| compound | symmetry | functional | result |
|---|---|---|---|
| In<sub>3</sub>SbS<sub>6</sub> | P2<sub>1</sub>/m | an optimally tuned hybrid (PBE-based, with a spin-orbit correction) | calculated band gap indirectness (E<sub>dir</sub> − E<sub>g</sub>) from the optimally tuned hybrid 0.03 eV |
| Ca<sub>4</sub>Al<sub>2</sub>Si<sub>2</sub>O<sub>11</sub> | C2 | an optimally tuned hybrid (PBE-based) | calculated band gap indirectness (E<sub>dir</sub> − E<sub>g</sub>) from the optimally tuned hybrid 0.00 eV; tuned fraction of short-range exact exchange 32.6 %; position variance ⟨r²⟩ − ⟨r⟩² of the tuning Wannier function 1.06 Å² |
| Y(NO<sub>3</sub>)<sub>3</sub> | P2<sub>1</sub>/c | an optimally tuned hybrid (PBE-based, with a spin-orbit correction) | calculated band gap indirectness (E<sub>dir</sub> − E<sub>g</sub>) from the optimally tuned hybrid 0.00 eV |
| La<sub>2</sub>NbO<sub>5</sub> | C2/m | an optimally tuned hybrid (PBE-based, with a spin-orbit correction) | calculated band gap indirectness (E<sub>dir</sub> − E<sub>g</sub>) from the optimally tuned hybrid 0.02 eV |
| Cs<sub>2</sub>TeSe<sub>2</sub> | Cmc2<sub>1</sub> | an optimally tuned hybrid (PBE-based, with a spin-orbit correction) | calculated band gap indirectness (E<sub>dir</sub> − E<sub>g</sub>) from the optimally tuned hybrid 0.05 eV |
| ordered Ge<sub>0.5</sub>Si<sub>0.5</sub>O<sub>2</sub> | P3<sub>1</sub>21 | an optimally tuned hybrid (PBE-based, with a spin-orbit correction) | calculated band gap indirectness (E<sub>dir</sub> − E<sub>g</sub>) from the optimally tuned hybrid 0.11 eV |
| Cu<sub>2</sub>InAlS<sub>4</sub> | I-4 | an optimally tuned hybrid (PBE-based, with a spin-orbit correction) | calculated band gap indirectness (E<sub>dir</sub> − E<sub>g</sub>) from the optimally tuned hybrid 0.00 eV |
| C-type Sc<sub>2</sub>O<sub>3</sub> | - | an optimally tuned hybrid (PBE-based) | calculated band gap indirectness (E<sub>dir</sub> − E<sub>g</sub>) from the optimally tuned hybrid 0.00 eV; tuned fraction of short-range exact exchange 26.3 %; position variance ⟨r²⟩ − ⟨r⟩² of the tuning Wannier function 1.09 Å² |